* O overlayer of adatoms on Al-terminated Al3Ta(110), cell cross-section 1.4 nm^2: rev-vdW-DF2 (remark: not checked against measurements; the surface itself rearranges; lies above a mixture of thinner and denser layers in rev-vdW-DF2; may be far too high, as forms that rebuild the surface were set aside) average formation energy per adsorbate with respect to O2 gas, 17.2 adsorbates/nm² -4.15 eV